crystal, system, functional, remark, "final-state energy with products adsorbed, relative to reactants at infinite separation [eV]", energy of the separated products relative to the separated reactants [eV]
clean ruthenium (0001) surface, "reaction [C6H13S]* + Ru(tmm)(CO)3 → [C6H13S]Ru(tmm)(CO)2* + CO (Ru(tmm)(CO)3 = tricarbonyl(trimethylenemethane)ruthenium) at a full inhibitor layer of hexanethiol (bound by HexSH → C6H13S* + ½ H2; 5.7 per nm²), 1.57 nm² periodic slab model", r2SCAN+rVV10, not checked against measurements; a spectator ligand has slipped on or left its metal, 0.80, 2.32